Computed values

When hexagonal ThCu2 (space group P6/mmm, hexagonal) is calculated with PBEsol with spin–orbit coupling, the relative increase in electrical resistivity with temperature at 300 K is 0.34 % per K, the volume resistivity at 77 K is 6.5 μΩ·cm, the electrical resistivity ρ at 300 K of a 8 nm wire oriented along the most favourable of the three axes is 41 μΩ·cm, the current-weighted average electron MFP ⟨ℓ⟩ at 300 K is 4.6 nm, the τ_Drude (300 K) is 8.0 fs and the electron thermal conductivity ke at 300 K (WF law) is 24 W/(m K).
We ran PBEsol with spin–orbit coupling on Nb3Te2 (space group I4/mmm) and found that its relative increase in electrical resistivity with temperature at 300 K is 0.36 % per K, its volume resistivity at 77 K is 4.7 μΩ·cm, its electrical resistivity ρ at 300 K of a 8 nm wire oriented along the most favourable of the three axes is 31 μΩ·cm, its current-weighted average electron MFP ⟨ℓ⟩ at 300 K is 6.2 nm, its τ_Drude (300 K) is 9.7 fs and its electron thermal conductivity ke at 300 K (WF law) is 24 W/(m K).